DFT results

TASK on r2SCAN geometries run on CdTe (F-43m) with Li on 1.56% of the Cd sites (2.3×10²⁰ cm⁻³), periodic array of neutral dopants, at the undoped r2SCAN+rVV10 lattice, no spin-orbit coupling (remark: the same calculation in HSE06 missed its lab check) finished: optical band gap widening = 0.184 eV, hole optical effective mass = 0.621 mₑ, unscreened plasma frequency = 0.708 eV
r2SCAN run on ZnO (hexagonal, P63mc) with 2.78% As occupancy on the Zn site (1.2×10²¹ cm⁻³), periodic array of neutral dopants, at the undoped r2SCAN lattice, site symmetry m, no spin-orbit coupling (remark: the same calculation in HSE06 missed its lab check; another form is close in energy, and other methods may prefer it) finished: increase in the optical gap ΔEg,opt (undoped host, rigid bands, equal electron density) = 1.353 eV, electron optical mass (pristine host, rigid-band model, same carrier concentration) = 0.470 mₑ, ħω_p (unscreened, undoped host in the RBA, equal electron density) = 1.86 eV
LAK on r2SCAN geometries run on P-4m2 GaAlAs2 with 6.8×10²⁰ S atoms/cm³ occupying 3.12% of the As positions, ordered alloy, periodic array of neutral dopants, at the undoped r2SCAN lattice, no spin-orbit coupling (remark: the same calculation in HSE06 missed its lab check; the sampled k-points may miss some valleys) finished: increase in the optical gap ΔEg,opt (undoped host, equal electron density in jellium) = 0.248 eV, optical effective mass for the same electron doping modelled by a uniform neutralising background instead of dopants = 0.354 mₑ, unscreened plasma energy ħω_p of the undoped host at the same electron density in jellium = 1.63 eV
HSE06 on r2SCAN geometries run on GaN (hexagonal, P63mc) with 2.78% Cl occupancy on the N site (1.2×10²¹ cm⁻³), periodic array of neutral dopants, at the undoped r2SCAN lattice, no spin-orbit coupling (remark: this method missed its lab check) finished: increase in the optical gap ΔEg,opt (undoped host, rigid bands, equal electron density) = 2.121 eV, electron optical mass (pristine host, rigid-band model, same carrier concentration) = 0.582 mₑ, ħω_p (unscreened, undoped host in the RBA, equal electron density) = 2.41 eV
TASK on r2SCAN geometries run on heavily magnesium-doped GaSb (F-43m, 1.1×10²¹ dopant atoms/cm³ on 6.25% of the gallium sites), periodic array of neutral dopants, at the undoped r2SCAN+rVV10 lattice, no spin-orbit coupling (remark: the same calculation in HSE06 missed its lab check) finished: optical band gap widening = 0.790 eV, hole optical effective mass = 0.358 mₑ, unscreened plasma frequency = 2.06 eV
LAK on r2SCAN geometries run on Fd-3m Ge_(1−x)Be_x with x = 0.781% (3.4×10²⁰ substitutional Be atoms per cm³), periodic array of neutral dopants, at the undoped r2SCAN lattice, no spin-orbit coupling, conduction band edge taken at L (remark: the same calculation in HSE06 missed its lab check) finished: rigid-band blue shift of the absorption edge of the undoped host at the same hole density = 0.589 eV, conductivity effective mass of the undoped host with the same number of holes in the rigid-band model = 0.296 mₑ, bare plasma energy for the same number of holes in the rigid bands of the undoped host = 1.78 eV
HSE06 on r2SCAN geometries run on ZnTe (F-43m) with Na on 6.25% of the Zn sites (1.1×10²¹ cm⁻³), periodic array of neutral dopants, at the undoped r2SCAN+rVV10 lattice, no spin-orbit coupling (remark: this method missed its lab check) finished: optical band gap widening = 0.460 eV, hole optical effective mass = 0.612 mₑ, unscreened plasma frequency = 1.58 eV
LAK on r2SCAN+rVV10 geometries run on heavily Cd-doped γ-InSe (R3m), [Cd] = 3.4×10²⁰ cm⁻³ (2% of In sites), bulk layered crystal, periodic array of neutral dopants, site beside 3 Se and 1 In (in its layer's upper half, along z), at the undoped r2SCAN+rVV10 lattice, site symmetry 3m, no spin-orbit coupling (remark: the same calculation in HSE06 missed its lab check; another form is close in energy, and other methods may prefer it) finished: rigid-band blue shift of the absorption edge of the undoped host at the same hole density = 0.460 eV, conductivity effective mass of the undoped host with the same number of holes in the rigid-band model = 0.504 mₑ, bare plasma energy for the same number of holes in the rigid bands of the undoped host = 0.964 eV
r2SCAN run on InAs (F-43m) at a substitutional Ca doping level of 2.8×10²⁰ cm⁻³ (In-site dopant fraction x = 1.56%), periodic array of neutral dopants, at the undoped r2SCAN+rVV10 lattice, no spin-orbit coupling (remark: the same calculation in HSE06 missed its lab check) finished: optical band gap widening = 0.286 eV, hole optical effective mass = 0.523 mₑ, unscreened plasma frequency = 0.856 eV
LAK on r2SCAN geometries run on ZnO:Bi (P6_3mc, N_Bi = 5.9×10²⁰ cm⁻³, substitutional on 1.39% of the Zn sublattice), periodic array of neutral dopants, at the undoped r2SCAN lattice, no spin-orbit coupling (remark: the same calculation in HSE06 missed its lab check) finished: increase in the optical gap ΔEg,opt (undoped host, rigid bands, equal electron density) = 0.923 eV, electron optical mass (pristine host, rigid-band model, same carrier concentration) = 0.398 mₑ, ħω_p (unscreened, undoped host in the RBA, equal electron density) = 1.43 eV
TASK on r2SCAN geometries run on GaSb (F-43m) at a substitutional Ge doping level of 2.7×10²⁰ cm⁻³ (Sb-site dopant fraction x = 1.56%), periodic array of neutral dopants, at the undoped r2SCAN+rVV10 lattice, no spin-orbit coupling (remark: the same calculation in HSE06 missed its lab check) finished: optical band gap widening = 0.293 eV, hole optical effective mass = 0.294 mₑ, unscreened plasma frequency = 1.13 eV
r2SCAN run on Zn2SnO4 (P4122) containing 7.7×10²⁰ cm⁻³ substitutional W on Zn sites (3.12% site fraction), periodic array of neutral dopants, site beside 6 O, at the undoped r2SCAN lattice, site symmetry 2, no spin-orbit coupling (remark: the same calculation in HSE06 missed its lab check) finished: increase in the optical gap ΔEg,opt (undoped host, rigid bands, equal electron density) = 0.963 eV, electron optical mass (pristine host, rigid-band model, same carrier concentration) = 0.399 mₑ, ħω_p (unscreened, undoped host in the RBA, equal electron density) = 1.63 eV
LAK on r2SCAN geometries run on GaAlAs2 (P-4m2) with Si on 6.25% of the As sites (1.4×10²¹ cm⁻³), ordered alloy, periodic array of neutral dopants, at the undoped r2SCAN lattice, no spin-orbit coupling (remark: the same calculation in HSE06 missed its lab check) finished: optical band gap widening = 0.201 eV, hole optical effective mass = 0.518 mₑ, unscreened plasma frequency = 1.91 eV
TASK on r2SCAN geometries run on Br-doped wurtzite CdSe (P6₃mc) with 6.25% of the Se sites replaced by Br (1.1×10²¹ cm⁻³), periodic array of neutral dopants, at the undoped r2SCAN+rVV10 lattice, no spin-orbit coupling (remark: the same calculation in HSE06 missed its lab check) finished: increase in the optical gap ΔEg,opt (undoped host, rigid bands, equal electron density) = 1.403 eV, electron optical mass (pristine host, rigid-band model, same carrier concentration) = 0.474 mₑ, ħω_p (unscreened, undoped host in the RBA, equal electron density) = 1.79 eV
TASK on r2SCAN geometries run on Fd-3m Ge_(1−x)Zn_x with x = 1.56% (6.8×10²⁰ substitutional Zn atoms per cm³), periodic array of neutral dopants, at the undoped r2SCAN lattice, no spin-orbit coupling, conduction band edge taken at L (remark: the same calculation in HSE06 missed its lab check; the Fermi level is uncertain) finished: optical band gap widening = 0.838 eV
TASK on r2SCAN geometries run on MgZnO2 (Pmc21) with H on 3.12% of the O sites (1.3×10²¹ cm⁻³), ordered alloy, periodic array of neutral dopants, site beside 2 Mg and 2 Zn, at the undoped r2SCAN lattice, site symmetry m, no spin-orbit coupling (remark: the same calculation in HSE06 missed its lab check; another form is close in energy, and other methods may prefer it) finished: increase in the optical gap ΔEg,opt (undoped host, rigid bands, equal electron density) = 1.032 eV, electron optical mass (pristine host, rigid-band model, same carrier concentration) = 0.515 mₑ, ħω_p (unscreened, undoped host in the RBA, equal electron density) = 1.88 eV
TASK on r2SCAN geometries run on ZnTe (F-43m) with Cl on 3.12% of the Te sites (5.6×10²⁰ cm⁻³), periodic array of neutral dopants, at the undoped r2SCAN+rVV10 lattice, no spin-orbit coupling (remark: the same calculation in HSE06 missed its lab check) finished: increase in the optical gap ΔEg,opt (undoped host, rigid bands, equal electron density) = 0.527 eV, electron optical mass (pristine host, rigid-band model, same carrier concentration) = 0.271 mₑ, ħω_p (unscreened, undoped host in the RBA, equal electron density) = 1.68 eV
LAK on r2SCAN geometries run on InN (P63mc) with Se on 1.39% of the N sites (4.5×10²⁰ cm⁻³), periodic array of neutral dopants, at the undoped r2SCAN lattice, no spin-orbit coupling (remark: the same calculation in HSE06 missed its lab check) finished: increase in the optical gap ΔEg,opt (undoped host, rigid bands, equal electron density) = 1.280 eV, electron optical mass (pristine host, rigid-band model, same carrier concentration) = 0.325 mₑ, ħω_p (unscreened, undoped host in the RBA, equal electron density) = 1.37 eV
HSE06 on r2SCAN geometries run on AlN (P63mc) with O on 2.78% of the N sites (1.3×10²¹ cm⁻³), periodic array of neutral dopants, at the undoped r2SCAN lattice, no spin-orbit coupling (remark: this method missed its lab check) finished: increase in the optical gap ΔEg,opt (undoped host, rigid bands, equal electron density) = 0.921 eV, electron optical mass (pristine host, rigid-band model, same carrier concentration) = 0.478 mₑ, ħω_p (unscreened, undoped host in the RBA, equal electron density) = 1.96 eV
TASK on r2SCAN geometries run on ZnO (hexagonal, P63mc) with 6.25% Ti occupancy on the Zn site (2.6×10²¹ cm⁻³), periodic array of neutral dopants, at the undoped r2SCAN lattice, site symmetry m, no spin-orbit coupling (remark: the same calculation in HSE06 missed its lab check; another form is close in energy, and other methods may prefer it) finished: increase in the optical gap ΔEg,opt (undoped host, rigid bands, equal electron density) = 1.948 eV, electron optical mass (pristine host, rigid-band model, same carrier concentration) = 0.559 mₑ, ħω_p (unscreened, undoped host in the RBA, equal electron density) = 2.55 eV
LAK on r2SCAN geometries run on Ge (Fd-3m) with Be on 3.12% of the Ge sites (1.4×10²¹ cm⁻³), periodic array of neutral dopants, at the undoped r2SCAN lattice, no spin-orbit coupling, conduction band edge taken at L (remark: the same calculation in HSE06 missed its lab check) finished: optical band gap widening = 1.244 eV, hole optical effective mass = 0.374 mₑ, unscreened plasma frequency = 3.18 eV
HSE06 on r2SCAN geometries run on CdTe (F-43m) at a substitutional Cu doping level of 9.0×10²⁰ cm⁻³ (Cd-site dopant fraction x = 6.25%), periodic array of neutral dopants, at the undoped r2SCAN+rVV10 lattice, no spin-orbit coupling (remark: this method missed its lab check) finished: rigid-band blue shift of the absorption edge of the undoped host at the same hole density = 0.392 eV, conductivity effective mass of the undoped host with the same number of holes in the rigid-band model = 0.616 mₑ, bare plasma energy for the same number of holes in the rigid bands of the undoped host = 1.42 eV
LAK on r2SCAN geometries run on rutile GeO2 (P42/mnm) with F on 3.12% of the O sites (2.2×10²¹ cm⁻³), periodic array of neutral dopants, at the undoped r2SCAN lattice, no spin-orbit coupling (remark: the same calculation in HSE06 missed its lab check) finished: increase in the optical gap ΔEg,opt (undoped host, rigid bands, equal electron density) = 1.848 eV, electron optical mass (pristine host, rigid-band model, same carrier concentration) = 0.553 mₑ, ħω_p (unscreened, undoped host in the RBA, equal electron density) = 2.36 eV
TASK on r2SCAN geometries run on InSb (F-43m) at a substitutional Hg doping level of 4.5×10²⁰ cm⁻³ (In-site dopant fraction x = 3.12%), periodic array of neutral dopants, at the undoped r2SCAN+rVV10 lattice, no spin-orbit coupling (remark: the same calculation in HSE06 missed its lab check) finished: rigid-band blue shift of the absorption edge of the undoped host at the same hole density = 0.407 eV, conductivity effective mass of the undoped host with the same number of holes in the rigid-band model = 0.362 mₑ, bare plasma energy for the same number of holes in the rigid bands of the undoped host = 1.31 eV